First-principles data

cubic Sc2O3 (Ia-3), interstitial Cr; HSE06; distance from the Cr atom to its nearest neighbour, O (charge +4) 1.87 Å; distance from the Cr atom to its nearest neighbour, O (charge +3) 1.99 Å; distance from the Cr atom to its nearest neighbour, O (charge +2) 2.04 Å; distance from the Cr atom to its nearest neighbour, O (charge +1) 2.11 Å; distance from the Cr atom to its nearest neighbour, O (charge 0) 2.15 Å
hydroxylated (101) surface of α-cristobalite SiO$_2$, 4.9 OH nm⁻², all single silanols, reaction O-SiMe3* + InMe3 → O-InMe2* + SiMe4 (inhibitor's displacement; following O-H* + SiMe3(NMe2) → O-SiMe3* + HNMe2; the grafted Si is bonded to one O of the surface), surface cell area 1.63 nm²; RPBE//r2SCAN+rVV10 (remark: not checked against measurements); activation barrier (from the adsorbed state) 2.25 eV; transition-state energy (relative to the separated reactants) 2.39 eV; reverse barrier (from the adsorbed products) 2.15 eV; overall barrier (largest rise from any state to a later one, desorption included) 2.39 eV
4H-SiC (P63mc), vacancy of Si next to interstitial H, 4H polytype, charge -1, spin 1, on the hexagonal site of Si, about C3v symmetry; DD-PBE0 on HSE06 geometries (remark: such values missed their lab check; not corrected for spin contamination); zero-field splitting D (spin-spin part only) 1868 MHz; size of the zero-field splitting E (spin-spin part only) 0.00 MHz
decomposition of surface-bound WOI to surface-bound WO and iodine adatom on W(110); rev-vdW-DF2; W-I distance in the transition state (breaking bond) 3.38 Å; magnitude of the transition state's imaginary frequency (rigid slab) 36 cm-1; net Bader charge on the adsorbate in the transition state -0.89 e; zero-point correction to the forward barrier -0.01 eV
clean RuAl(110) slab, surface Al atom (bonded to 6 Ru and 4 Al, and to N of the adsorbate; level with the adsorbate-free surface's top heavy atom) beside intact adsorbed pyrrole, areal coverage of 1.00 per square nanometer; RPBE ΔSCF on r2SCAN+rVV10 geometries (remark: its lab check passed, but had no case like this); core-level Al 2p3/2 binding-energy shift (relative to the substrate's own line) 0.62 eV
amorphous HfO$_2$ surface bearing 6.7 OH groups per nm², reaction CF3C2H4SH → C3H4F3S* + H* (by S-H scission), 10 Pa gas pressure, 1.19 nm² cell; transition-state theory on HSE06-D3(BJ)//r2SCAN+rVV10 (remark: r2SCAN+rVV10 missed its lab check on sticking probabilities; one patch of a glass that a learned potential made; the product can fall back, so it assumes a further step that takes 1 s; the product is barely a minimum; with estimated vibrations); log10 of the net rate per site in s⁻¹, ignoring competing reactions (150 °C) -1.7; log10 of the net rate per site in s⁻¹, ignoring competing reactions (250 °C) -4.1; log10 of the net rate per site in s⁻¹, ignoring competing reactions (350 °C) -5.7; log10 of the net rate per site in s⁻¹, ignoring competing reactions (450 °C) -6.8
surface decomposition of CH$_3$CH(CH$_3$)NH$_2$* to CH$_3$CH(CH$_3$)NH* + H* on the Al termination of θ-CuAl$_2$(001); r2SCAN+rVV10//rev-vdW-DF2 (remark: not checked against measurements); reaction energy (each species adsorbed separately) -0.49 eV
gas-phase MoF$_5$ + SiH$_4$ silylation product complex before separation into Mo(SiH$_3$)F$_4$ and HF, 2S+1 = 2; PBE0-D3(BJ)//ωB97X-D3(BJ) (remark: not checked against measurements); enthalpy at 298 K relative to the separated reactants 37.6 kJ/mol
gas-phase reaction B2H6 → 2 BH3; r2SCAN+rVV10//PBE0-D3(BJ) (remark: not checked against measurements); dissociation enthalpy at 298 K 188.4 kJ/mol
sapphire (Al$_2$O$_3$), interstitial Au atom, net spin moment: 1 μB for charge +2, 0 μB for charge +1; DD-r2SCAN (remark: the same atoms are lower as another defect; it has rearranged away from the named sites; such barriers missed their lab check, and real ones can be far lower); Marcus capture barrier (hole capture at charge +1) 0.83 eV
CHCHCHCCH adsorbed on Ni/Si-terminated NiSi(010) (axes b < a < c); rev-vdW-DF2; shortest bond from adsorbate C to surface Si 1.84 Å; shortest bond from adsorbate C to surface Ni 2.28 Å; longest C-H bond length within the adsorbate 1.12 Å; longest C-C bond length within the adsorbate 1.47 Å
clean amorphous InGaZnO$_4$ surface, C atom (in C4H10Ga; bonded to 3 H and C; one of 2 alike) of reacted GaEt3 (split into C4H10Ga (on O) and C2H5 (on Ga)), areal coverage of 0.86 per square nanometer; r2SCAN ΔSCF on r2SCAN+rVV10 geometries (remark: not checked against measurements; one small patch, and a learned potential made the glass; other products may be lower); core-level C 1s binding-energy shift (relative to C bonded to 3 H and C in gaseous GaEt3) -0.45 eV; initial-state part of the C 1s shift (relative to C bonded to 3 H and C in gaseous GaEt3) 0.67 eV; final-state (screening) part of the C 1s shift (relative to C bonded to 3 H and C in gaseous GaEt3) -1.12 eV